## (001)-oriented m-Hf0.5Zr0.5O2 (P21/c) between two platinum (110) electrodes shorted to each other, 8 cation planes thick, ordered alloy, clamped to the polar phase's lattice, twofold axis a along the polar phase's long axis, fcc Pt strained to fit the film, abrupt single-domain model
LDA on r2SCAN+rVV10 geometries results
remark: the same calculation in HSE06 missed its lab check; the electrode is strained by up to 5.7%; an electrode reconstructed
electron barrier (mean of both interfaces): 1.62 eV
hole barrier (mean of both interfaces): 2.12 eV